First-principles data

| compound | case | method | solution energy of Sc on the W site [eV] | solution energy of Sc on the W site at saturation [eV] | volume change per Sc atom substituting for W [Å3] |
|---|---|---|---|---|---|
| A15 W | scandium dissolved at low concentration | r2SCAN meta-GGA | 0.85 | 0.85 | 2.6 |